Simulation summary

Within DFT (r2SCAN), BaAuZnGa2 in I-4m2 is found to have a density of states within about 0.2 eV of the Fermi energy of 0.567 states/eV per atom. The (001) facet of tetragonal Y₅Bi₄S in No. 87 (12.3 Å film) was studied in DFT (PBEsol), where its density of states within about 0.2 eV of the Fermi energy equals 0.264 states/eV per atom. A (110) film of ZrPd2In (about 7 Å thick, with Ga for the outermost In) was studied in hybrid DFT (HSE06) (remark: doubtful), where its density of states within about 0.2 eV of the Fermi energy equals 0.390 states/eV per atom. Within DFT-LDA, a (100) slab of CoSe₂ (about 9 Å thick, with Te for the outermost Se) is found to have a density of states within about 0.2 eV of the Fermi energy of 0.582 states/eV per atom. monoclinic WSnS₂Se₂ in No. 8 was studied in rVV10, where its density of states within about 0.2 eV of the Fermi energy equals 0.324 states/eV per atom, its shear modulus (VRH average) equals 11.58 GPa, its E_VRH equals 30.43 GPa and its Hill-averaged Poisson ratio equals 0.314. trigonal HfNbWC₃ in No. 156 was studied in r2SCAN+D3(BJ), where its density of states within about 0.2 eV of the Fermi energy equals 0.327 states/eV per atom. A (10-11) film of Cr2Rh2C (about 9 Å thick (on the ordered crystal's own axes), with Mo for the outermost Cr) was studied in DFT (PBEsol), where its density of states within about 0.2 eV of the Fermi energy equals 0.995 states/eV per atom. The (11-20) surface of NbWSi2C4 in P3m1 (4.7 Å film) was studied in vdW-DF2, where its density of states within about 0.2 eV of the Fermi energy equals 0.238 states/eV per atom. LaCuNiGe2 in P4/nmm was studied in hybrid DFT (HSE06), where its density of states within about 0.2 eV of the Fermi energy equals 0.316 states/eV per atom. The (10-10) facet of rhombohedral Zr₃N in No. 167 (8.1 Å film) was studied in HSEsol, where its density of states within about 0.2 eV of the Fermi energy equals 0.551 states/eV per atom. Within DFT (PBEsol), a (10-10) film of Pd2Te3 (about 11 Å thick, with Se for the outermost Te) is found to have a density of states within about 0.2 eV of the Fermi energy of 0.397 states/eV per atom. Within HSE12s, the (100) surface of Ru2NiCuAl4 in I4mm (4.0 Å film) is found to have a density of states within about 0.2 eV of the Fermi energy of 0.457 states/eV per atom. The (100) surface of CrB-type VB in Cmcm (7.5 Å film) was studied in DFT (PBEsol), where its density of states within about 0.2 eV of the Fermi energy equals 0.792 states/eV per atom. The (100) facet of tetragonal Ta₈W in No. 139 (14.7 Å film) was studied in hybrid DFT (HSE06), where its density of states within about 0.2 eV of the Fermi energy equals 0.626 states/eV per atom. Within DFT (r2SCAN), the (11-20) facet of rhombohedral BaRhPd₂Ga₄ in No. 166 (4.2 Å film) is found to have a density of states within about 0.2 eV of the Fermi energy of 0.635 states/eV per atom. A (10-10) slab of VMoSi (about 12 Å thick (on the ordered crystal's own axes), with Zr for the outermost V) was studied in DFT (PBEsol), where its density of states within about 0.2 eV of the Fermi energy equals 0.694 states/eV per atom. tetragonal Y₅Ru₄Ga in No. 123 was studied in hybrid DFT (HSE06) (remark: doubtful), where its density of states within about 0.2 eV of the Fermi energy equals 0.502 states/eV per atom. The (100) facet of tetragonal Zr₂Ge in No. 139 (5.8 Å film) was studied in DFT (r2SCAN), where its density of states within about 0.2 eV of the Fermi energy equals 1.103 states/eV per atom. Within SOGGA, the (0001) surface of Zr3NO in R-3 (5.2 Å film) is found to have a density of states within about 0.2 eV of the Fermi energy of 0.806 states/eV per atom. A sheet of Nb2MoTe6 in C2/m (1 layer) was studied in rev-vdW-DF2, where its density of states within about 0.2 eV of the Fermi energy equals 0.397 states/eV per atom. The (001) facet of orthorhombic HfNb₂Ge in No. 63 (8.1 Å film) was studied in DFT (r2SCAN), where its density of states within about 0.2 eV of the Fermi energy equals 0.899 states/eV per atom. A (100) slab of CaIrP (about 8 Å thick (on the ordered crystal's own axes)) was studied in hybrid DFT (HSE06), where its density of states within about 0.2 eV of the Fermi energy equals 0.372 states/eV per atom. The (010) facet of monoclinic Sr₂ZnAl₃ in No. 8 (11.7 Å film) was studied in DFT (PBEsol), where its density of states within about 0.2 eV of the Fermi energy equals 0.618 states/eV per atom. tetragonal V₄Rh₄Co in No. 139 was studied in HISS, where its density of states within about 0.2 eV of the Fermi energy equals 0.611 states/eV per atom. The (11-20) facet of hexagonal RuCo₃ in No. 187 (6.4 Å film) was studied in HISS, where its density of states within about 0.2 eV of the Fermi energy equals 0.230 states/eV per atom, its spin polarization P close to the Fermi level equals -11.22 % and its largest single-site spin moment (m_max) equals 2.220 Bohr magnetons. A sheet of GaAl3N3Sb in P3m1 (1 layer) was studied in DFT (PBEsol) (remark: doubtful), where its density of states within about 0.2 eV of the Fermi energy equals 0.221 states/eV per atom. Within DFT (PBEsol), the (100) facet of tetragonal InAlSe₂ in No. 140 (4.1 Å film) (remark: doubtful) is found to have a density of states within about 0.2 eV of the Fermi energy of 0.170 states/eV per atom. Within DFT (PBEsol), the (100) facet of tetragonal BaPtGe₃ in No. 107 (9.1 Å film) (remark: doubtful) is found to have a density of states within about 0.2 eV of the Fermi energy of 0.406 states/eV per atom. Within hybrid DFT (HSE06), the (110) facet of tetragonal MgZrZn₂ in No. 123 (8.7 Å film) is found to have a density of states within about 0.2 eV of the Fermi energy of 0.487 states/eV per atom. The (101) facet of tetragonal KRh₂P₂ in No. 139 (3.7 Å film) was studied in DFT-LDA, where its density of states within about 0.2 eV of the Fermi energy equals 0.920 states/eV per atom. Within DFT (r2SCAN), rhombohedral AgCu₆ in No. 148 is found to have a density of states within about 0.2 eV of the Fermi energy of 0.296 states/eV per atom. Within DFT-LDA, a (110) slab of FeSi (about 14 Å thick) is found to have a density of states within about 0.2 eV of the Fermi energy of 0.411 states/eV per atom.